At the r²SCAN level, Si substituting for Al in Ag7Al (space group Fm-3m) (1 in 4) shows a lattice constant a of 8.159 Å, a mean distance from the doped site to its 12 nearest neighbours of 2.886 Å and a change in volume per atom of -0.144 %.
According to LDA, a (111) slab of AuCu3-type UAl<sub>3</sub> (9.7 Å film) (remark: not the ground state) has a theoretical band gap of 0.0 eV. When bulk UAl3 (Pm-3m) is measured, the band gap is 0 eV (a metal, no gap).
According to PBEsol, RbSrSb (space group No. 129) has a shear modulus (Hill average) of 7.12 GPa, a Young's modulus (Hill average) of 18.62 GPa, an elastic constant C11 of 30.80 GPa, an elastic constant C12 of 3.45 GPa, an elastic constant C13 of 12.66 GPa and an elastic constant C33 of 27.53 GPa.
At the r²SCAN level, La<sub>2</sub>ScAg (space group No. 99) shows a density of states within about 0.2 eV of the Fermi level of 1.373 states/eV per atom and a mean Fermi velocity of 2.808 10⁵ m/s.
At the HSE12 level, the neutral indium vacancy (12-fold site) in Ca<sub>3</sub>In<sub>4</sub>Ge<sub>2</sub> (space group No. 157) (27-atom cell) shows a density of states within about 0.4 eV of the Fermi level of 0.246 states/eV per atom.
According to r²SCAN, neutral antisite vanadium on the iron sublattice (site 2 of 6) in VFe<sub>14</sub>Ir (space group No. 65) (32-atom cell) (remark: doubtful) has a mean outward shift of the defect site's first shell of neighbours of 0.014 Å and a largest shift of a host atom of 0.018 Å.
According to r²SCAN, a (100) slab of IrCu (space group No. 12) (10.7 Å film) has a surface energy of 1.9 J/m².
According to SevenNet-0 (machine-learned potential), Co<sub>3</sub>Pd<sub>5</sub> (space group No. 123) has a shear modulus (Hill average) of 57.05 GPa, a Young's modulus (Hill average) of 153.6 GPa, an elastic constant C11 of 289.9 GPa, an elastic constant C12 of 58.48 GPa, an elastic constant C13 of 145.9 GPa and an elastic constant C33 of 213.5 GPa.
According to SG4, Cs<sub>2</sub>InBr<sub>5</sub> (space group No. 107) has a bulk modulus of 8 GPa.
According to HSE06, a (010) slab of Ag<sub>3</sub>Zn<sub>3</sub>Al<sub>2</sub> (space group No. 12) (4.6 Å film) has a work function of 4.3 eV.
According to HSE06, a tantalum dopant on a vanadium site in NiVO<sub>4</sub> (space group No. 74) (1 in 6) has a theoretical widest gap near the Fermi level of 1.648 eV, a theoretical gap between filled and empty levels of 1.648 eV, a net spin moment of the cell of 5.998 μB and a largest spin moment on one atom of 0.925 μB.
According to RS-DDH, N substituting for O in Sn2OF5 (space group C2/m) (1 in 4) has a net spin moment of the cell of 1 μB.
According to r2SCAN+rVV10, Nb substituting for Ge in LiNbO3-type ZnGeO3 (space group R3c) (1 in 8) has a substitution energy of -2.0 eV.
At the r²SCAN level, Se substituting for Br in BeCu2Br4 (space group I-42m) (1 in 20) shows a net spin moment of the cell of 1 μB and a largest spin moment on one atom of 0.200 μB.
According to HSE06, a (001) slab of Zr<sub>2</sub>NiCu (space group No. 11) (17.8 Å film) has a theoretical band gap of 0.0 eV.
According to PET-MAD-S 1.6 (machine-learned potential), Ti2Pt3 (space group Cmcm) has a volume of 16 Å³ per atom.
According to HSEsol, the (010) surface of TiSi3C4 (space group Cm) (7.8 Å film) has an electron affinity of 3.5 eV.
At the SevenNet-0 (machine-learned potential) level, a cadmium dopant on a zinc site (site 1 of 2) in MgZn<sub>4</sub>Te<sub>5</sub> (space group No. 119) (1 in 12) shows a substitution energy of 0.0 eV.
According to HSE06, rock salt MgSe (space group No. 225) has a theoretical band gap of 2.7 eV. As measured, MgSe (zinc blende, F-43m) has a band gap of 4.05 eV (300 K).
According to r2SCAN+SOC, a (100) slab of C11b MoGe<sub>2</sub> (6.6 Å film) has a theoretical band gap of 0.0 eV. Experimentally, bulk MoGe2 (phase not stated) has a band gap of 0 eV (metallic, no gap).
According to HSE06, a (110) film of Zr<sub>5</sub>NO<sub>2</sub> (about 10 Å thick (on the ordered crystal's own axes), with C for the outermost O) has a density of states within about 0.2 eV of the Fermi level of 0.368 states/eV per atom.
At the PBEsol level, a (001) slab of Rh<sub>2</sub>MoO<sub>6</sub> (space group No. 136) (9.0 Å film) shows a density of states within about 0.2 eV of the Fermi level of 0.603 states/eV per atom.
According to PET-OMAD-S+D3(BJ) (machine-learned potential), Zr<sub>2</sub>Sn<sub>2</sub>SSe<sub>7</sub> (space group No. 156) has an energy of formation of -0.9 eV per atom.
According to PBEsol+DMFT, ZrMoSi (space group No. 62) has a largest lasting moment of a d shell in the paramagnet of 0.084 μB, a largest instantaneous moment of a d shell of 1.734 μB and a mass enhancement of the quasiparticles of 1.061.
According to AM05, a (10-10) slab of BaLa<sub>2</sub>Se<sub>3</sub> (space group No. 164) (7.5 Å film) has a density of states within about 0.2 eV of the Fermi level of 1.062 states/eV per atom.
At the OFR2 level, ScNi<sub>4</sub>Ga (space group No. 216) shows a density of states within about 0.4 eV of the Fermi level of 0.765 states/eV per atom.
At the WC level, a (10-10) slab of SrSiV<sub>2</sub>O<sub>8</sub> (space group No. 147) (9.2 Å film) shows an electron affinity of 5.5 eV.
At the r²SCAN level, Pb<sub>3</sub>TeSeBr<sub>2</sub> (space group No. 2) shows a mean electron mass of 0.29 electron masses.
At the PBEsol level, a neutral Ge-on-Si antisite (site 6 of 6) in GeSi5 (space group R3) (48-atom cell) shows a mean outward shift of the defect site's first shell of neighbours of 0.036 Å and a largest shift of a host atom of 0.037 Å.
According to PBEsol, a (001) slab of Nb<sub>4</sub>GeSe<sub>8</sub> (space group No. 216) (10.4 Å film) has a work function of 4.7 eV.
According to r2SCAN+SOC, Li<sub>2</sub>MgIn (space group No. 225) has a density of states within about 0.4 eV of the Fermi level of 0.274 states/eV per atom.
According to r2SCAN+D3(BJ)-ATM, a sulfur dopant on a tellurium site in Zr<sub>6</sub>RuTe<sub>2</sub> (space group No. 157) (1 in 6) has a substitution energy of -0.7 eV.